cluster of 2 Re atoms on the bare monoclinic HfO2(-111) surface, adsorbed without reacting with the surface by HSE06+D3(BJ)//r2SCAN+rVV10 (remark: the same calculation in r2SCAN+rVV10 missed its lab check; rests on an intact structure that is metastable against reacting with the surface; the heaped form may be barely stable, or a saddle) => energy change on going from the flat-lying to the heaped or upright form 0.76 eV
Mg_6 cluster on a 1T-PtSe2 monolayer, adsorbed without reacting with the surface by rev-vdW-DF2 (remark: the same calculation in r2SCAN+rVV10 missed its lab check; a larger cell may hold a lower, longer shape; rests on an intact structure that is metastable against reacting with the surface; the flat form isn't level) => energy change on going from the flat-lying to the heaped or upright form -0.20 eV
Sb_4 on F-terminated TiN(111), F filling every site of the next N layer, adsorbed without reacting with the surface by RPBE (remark: the same calculation in r2SCAN+rVV10 missed its lab check; the flat form may be barely stable, or a saddle; an idealized termination) => energy change on going from the flat-lying to the heaped or upright form -1.71 eV
Sb6 cluster adsorbed on clean RuO2(110), adsorbed without reacting with the surface by r2SCAN+rVV10 (remark: this method missed its lab check; a larger cell may hold a lower, longer shape; the slab's magnetism may be an artefact) => energy change on going from the flat-lying to the heaped or upright form 1.02 eV
Bi2 cluster adsorbed on clean GaN(10-10), adsorbed without reacting with the surface by r2SCAN+rVV10 (remark: this method missed its lab check) => energy change on going from the flat-lying to the heaped or upright form 2.65 eV
a 6-atom Nb cluster on Mo(110), unreacted with the surface by DFT-PBEsol (remark: the same calculation in r2SCAN+rVV10 missed its lab check) => energy change on going from the flat-lying to the heaped or upright form 1.62 eV
tin cluster of 3 atoms on Ru(0001) precovered with a complete H layer in fcc threefold hollows, adsorbed without reacting with the surface by r2SCAN+rVV10 (remark: this method missed its lab check) => energy change on going from the flat-lying to the heaped or upright form 1.73 eV
Zn2 cluster adsorbed on clean ZrN(100), adsorbed without reacting with the surface by DFT-PBEsol (remark: the same calculation in r2SCAN+rVV10 missed its lab check; the program warned about an electronic state; the heaped form may be barely stable, or a saddle) => energy change on going from the flat-lying to the heaped or upright form 0.99 eV
6-atom Sb nanocluster on W(110) with O occupying threefold hollows in a (2×1) superstructure at 50% of a monolayer, adsorbed without reacting with the surface by DFT-PBEsol (remark: the same calculation in r2SCAN+rVV10 missed its lab check; the flat form isn't level) => energy change on going from the flat-lying to the heaped or upright form 0.78 eV
Nb_2 cluster on graphene, adsorbed without reacting with the surface by rev-vdW-DF2 (remark: the same calculation in r2SCAN+rVV10 missed its lab check) => energy change on going from the flat-lying to the heaped or upright form 0.47 eV
6-atom Mg cluster on the clean TiSi2 (C54) (001) surface, adsorbed without reacting with the surface by DFT-PBEsol (remark: the same calculation in r2SCAN+rVV10 missed its lab check; a larger cell may hold a lower, longer shape; rests on an intact structure that is metastable against reacting with the surface; the thin slab distorts; the surface is metastable, as it has a lower form) => energy change on going from the flat-lying to the heaped or upright form 0.76 eV
Nb_2 cluster on β-Si3N4(10-10) with 4.5 NH2 and 4.5 NH groups per nm², adsorbed without reacting with the surface by DFT-PBEsol (remark: the same calculation in r2SCAN+rVV10 missed its lab check; may include a change of the surface itself; rests on an intact structure that is metastable against reacting with the surface; the flat form isn't level) => energy change on going from the flat-lying to the heaped or upright form -0.14 eV
4-atom palladium cluster adsorbed on θ-TaN(0001) whose next N sites are all filled by NH, adsorbed without reacting with the surface by r2SCAN+rVV10 (remark: this method missed its lab check; a lower flat form between the capping groups may have been missed; the program warned about an electronic state; the slab's magnetism may be an artefact; an idealized termination) => energy change on going from the flat-lying to the heaped or upright form -1.18 eV
Bi5 cluster adsorbed on clean TaC(100), adsorbed without reacting with the surface by RPBE (remark: the same calculation in r2SCAN+rVV10 missed its lab check) => energy change on going from the flat-lying to the heaped or upright form -0.23 eV
Bi_5 cluster on monolayer WS2, adsorbed without reacting with the surface by DFT-PBEsol (remark: the same calculation in r2SCAN+rVV10 missed its lab check) => energy change on going from the flat-lying to the heaped or upright form -1.18 eV
4-atom Ni nanocluster on bare Si-Co-Si-terminated CoSi2(111), adsorbed without reacting with the surface by RPBE (remark: the same calculation in r2SCAN+rVV10 missed its lab check; the flat form isn't level) => energy change on going from the flat-lying to the heaped or upright form 4.08 eV
Fe cluster (n = 4) deposited on α-cristobalite SiO2(101) with 4.9 Q³ (single) silanols per nm², adsorbed without reacting with the surface by HSE06+D3(BJ)//r2SCAN+rVV10 (remark: the same calculation in r2SCAN+rVV10 missed its lab check; may include a change of the surface itself; rests on an intact structure that is metastable against reacting with the surface) => energy change on going from the flat-lying to the heaped or upright form -0.25 eV
Ti6 cluster adsorbed on clean RuAl(110), adsorbed without reacting with the surface by DFT-PBEsol (remark: the same calculation in r2SCAN+rVV10 missed its lab check) => energy change on going from the flat-lying to the heaped or upright form 2.43 eV
Mg_4 on clean rutile TiO2(110), adsorbed without reacting with the surface by rev-vdW-DF2 (remark: the same calculation in r2SCAN+rVV10 missed its lab check; depends on the slab's thickness) => energy change on going from the flat-lying to the heaped or upright form 0.75 eV
a 3-atom Re cluster on bare WC(0001), ending in W, unreacted with the surface by r2SCAN+rVV10 (remark: this method missed its lab check) => energy change on going from the flat-lying to the heaped or upright form 3.12 eV
Nb2 cluster adsorbed on clean MgO(100), adsorbed without reacting with the surface by r2SCAN+rVV10 (remark: this method missed its lab check; the heaped form may be barely stable, or a saddle) => energy change on going from the flat-lying to the heaped or upright form 1.58 eV
Re6 cluster on Ta(110), adsorbed without reacting with the surface by DFT-PBEsol (remark: the same calculation in r2SCAN+rVV10 missed its lab check) => energy change on going from the flat-lying to the heaped or upright form 1.95 eV
Nb5 cluster on Pt(111), adsorbed without reacting with the surface by RPBE (remark: the same calculation in r2SCAN+rVV10 missed its lab check) => energy change on going from the flat-lying to the heaped or upright form 0.78 eV
Nb2 cluster adsorbed on clean GaAs(110), adsorbed without reacting with the surface by r2SCAN+rVV10 (remark: this method missed its lab check; an atom lies within the surface; rests on an intact structure that is metastable against reacting with the surface) => energy change on going from the flat-lying to the heaped or upright form -0.27 eV
Mn6 cluster adsorbed on clean TiC(100), adsorbed without reacting with the surface by RPBE (remark: the same calculation in r2SCAN+rVV10 missed its lab check) => energy change on going from the flat-lying to the heaped or upright form 0.17 eV
2-atom Sb cluster on H-covered Si(100)-(2×1), each dimer atom bearing one H, adsorbed without reacting with the surface by HSE06+D3(BJ)//r2SCAN+rVV10 (remark: the same calculation in r2SCAN+rVV10 missed its lab check; rests on an intact structure that is metastable against reacting with the surface) => energy change on going from the flat-lying to the heaped or upright form -0.05 eV
Re6 cluster on Ti(0001), adsorbed without reacting with the surface by RPBE (remark: the same calculation in r2SCAN+rVV10 missed its lab check; a larger cell may hold a lower, longer shape; the slab's magnetism may be an artefact) => energy change on going from the flat-lying to the heaped or upright form 1.28 eV
a 4-atom Sn cluster on Ag(111), unreacted with the surface by RPBE (remark: the same calculation in r2SCAN+rVV10 missed its lab check) => energy change on going from the flat-lying to the heaped or upright form 0.39 eV
Co_6 cluster on monolayer MoTe2, adsorbed without reacting with the surface by r2SCAN+rVV10 (remark: this method missed its lab check; an atom lies within the surface; a larger cell may hold a lower, longer shape; rests on an intact structure that is metastable against reacting with the surface; the flat form isn't level) => energy change on going from the flat-lying to the heaped or upright form -0.77 eV
Sn_4 cluster on a 1T-SnS2 monolayer, adsorbed without reacting with the surface by r2SCAN+rVV10 (remark: this method missed its lab check) => energy change on going from the flat-lying to the heaped or upright form 0.72 eV
Ta_2 cluster on monolayer MoSe2, adsorbed without reacting with the surface by DFT-PBEsol (remark: the same calculation in r2SCAN+rVV10 missed its lab check; rests on an intact structure that is metastable against reacting with the surface; the flat form isn't level) => energy change on going from the flat-lying to the heaped or upright form 1.32 eV
Fe6 cluster adsorbed on clean NiAl(110), adsorbed without reacting with the surface by r2SCAN+rVV10 (remark: this method missed its lab check) => energy change on going from the flat-lying to the heaped or upright form 0.03 eV